When the reaction Si(SiH3)4(g) → Si(SiH3)3* + SiH3* (dissociative adsorption; the two halves go to facing atoms of two dimer rows) at whichever two nearby dimer atoms give the lowest path (bare Ge and bare Ge) on clean Ge(001) 2×1 (surface supercell of 2.56 nm²) is calculated with HSE06-D3(BJ)//r2SCAN+rVV10 (remark: not checked against measurements), the adsorption energy before reaction (negative if bound) is -1.37 eV, the reaction energy (from the separated reactants to the product) is -2.40 eV and the reaction energy (from the separated reactants to the product, at the best site found) is -2.79 eV.